Q: What does LAK on r²SCAN geometries give for 3C-SiC (F-43m) with O on 1.56% of the Si sites (7.6×10²⁰ cm⁻³) (periodic array of neutral dopants, at the undoped r2SCAN lattice, site symmetry mm2, no spin-orbit coupling) (remark: not checked against measurements)?
A: The theoretical average position of the spin-minority impurity-derived gap band with respect to the valence band top is 2.02 eV, the theoretical E_bottom(in-gap impurity band, minority spin) − E_VBM is 1.75 eV, the theoretical top of the minority-spin in-gap impurity band relative to the VBM is 2.13 eV, the occupation of the minority-spin impurity band in the band gap is 0.0 %, the in-gap IB weight on O (minority spin, ↓) is 9 % and the weight of the minority-spin in-gap impurity band on the neighbors of O is 45 %.

Task: estimate the PBE0-D3(BJ)//ωB97X-D3(BJ) result for the gas-phase reaction of (acac)Ir(cod) with SiHCl3 to form Ir(SiCl3)(cod) and enolic acetylacetone (Hacac: acetylacetone (enol), acac: acetylacetonate, cod: 1,5-cyclooctadiene) (remark: not checked against measurements).
Answer: enthalpy change at 298 K from the separated reactants to the singlet activated complex of step 2 of 2 20.0 kJ mol⁻¹